Simulation summary

Q: What does PW6B95-D3(BJ)//ωB97X-D3(BJ) give for the bimolecular gas-phase abstraction step CH3 + WOCl4 → CH3Cl + WOCl3 (remark: the same calculation in ωB97M-V missed its lab check on activation energies; strong spin-orbit coupling is left out)?
A: The activation enthalpy at 298 K (from separated reactants, doublet path) is -4.6 kJ/mol.

Q: What does rev-vdW-DF2 give for the band of the Ge-H stretch of GeH bonded to three Si (one mode per cell) at the reacting site before the step BH3(g) + H* → BH2* + H2(g) (at a surface Ge atom next to Si) on H-covered Si(001)-2×1 (2.4 nm² cell)?
A: The harmonic wavenumber is 1983 cm-1.

Task: estimate the r²SCAN + dilute-defect thermodynamics result for the Si self-interstitial (Si_i) in Pt2Si (I4/mmm, no. 139) (in an interstitial hole (non-split), lowest formation energy among the sites found) (remark: not checked against measurements).
Answer: effective (Arrhenius) formation energy at 300 °C (stoichiometric crystal) 3.11 eV, effective (Arrhenius) formation energy at 300 °C (0.2 at.% excess Pt) 4.28 eV and effective (Arrhenius) formation energy at 300 °C (0.2 at.% excess Si) 1.18 eV

Q: What does HISS give for substitutional C on the O site (CO) in beta-Ga2O3 (on O bonded to 3 Ga at 1.87 Å on average, magnetization 1 μB per cell at charge +5 and 0 μB per cell at charge +4) (remark: it has rearranged away from the named sites; the same atoms are lower as another defect; an unsure charge correction; one vibration describes it poorly; the host also self-traps holes; such barriers missed their lab check, and real ones can be far lower)?
A: The classical capture barrier from the configuration-coordinate curves (hole capture at charge +4) is 0.03 eV and the Marcus capture barrier (hole capture at charge +4) is 0.08 eV.

Q: What does r²SCAN on HSE06 geometries give for a silicon–carbon divacancy (VSi–VC) in 3C-SiC (3C stacking, S = 1 center with charge 0, roughly C_3v-symmetric)?
A: The net spin on all the C atoms is 1.91 electrons and the net spin on all the Si atoms is 0.09 electrons.

Q: What does r2SCAN give for substitutional Ir on the Al site (IrAl) in alpha-Al2O3 (spin magnetic moments of 3 and 2 μB in charge states +3 and +2, respectively) (remark: one charge would lose its carrier to a band; such barriers missed their lab check, and real ones can be far lower)?
A: The classical capture barrier from the configuration-coordinate curves (hole capture at charge +2) is 0.30 eV.

Q: What does PBE0-D3(BJ)//ωB97X-D3(BJ) give for the gas-phase dissociative ionization e⁻ + ZrCp(NMe2)3 → ZrCp(NMe2)2⁺ + NMe2 + 2 e⁻ (remark: not checked against measurements)?
A: The thermochemical threshold energy at 0 K is 8.62 eV.

Q: What does ωB97M-V/SMD//B3LYP-D4 give for the aqueous cleavage of the Si-N bond of SiF3-N(SiH3)2 (a cluster model of silicon nitride) by H2PO4⁻ (3 further explicit waters, etchant at 1 mol/L, associative path) (remark: this method missed its lab check; the vibrations don't confirm a saddle)?
A: The Gibbs energy of the fifth transition state relative to the separated reactants (H transfer, 25 °C) is -13.4 kJ/mol.